Simulation summary

At the r²SCAN level, lithium silver zinc chloride (LiAg2ZnCl6) in P1, triclinic shows a NN Zn–Cl separation of 2.27 Å, a NN Li–Cl separation of 2.36 Å and a NN Ag–Cl separation of 2.47 Å. At the r2SCAN+rVV10 level, CsRb2Ge2Br7 in C2/m, monoclinic shows an average partial charge on cesium by Bader partitioning of 0.87 e, an average partial charge on rubidium by Bader partitioning of 0.87 e, an average partial charge on germanium by Bader partitioning of 0.99 e and an average partial charge on bromine by Bader partitioning of -0.65 e.